Calculated properties

the first intermediate in the aqueous oxidation of the In-As bond of In(OH)2(H2O)-AsH2 (a cluster model of InAs) by Cl2, 3 further explicit waters, etchant at 1 mol/L, multistep oxidation; at this point: with the bond whole and a new group other than water on the metal after the oxidant has split | B3LYP-D4/C-PCM | d(In–As) for the bond to the leaving group: 3.066 Å | interatomic distance between In and Cl in the new bond: 2.497 Å | bond angle between the newly attached and departing groups: 89 deg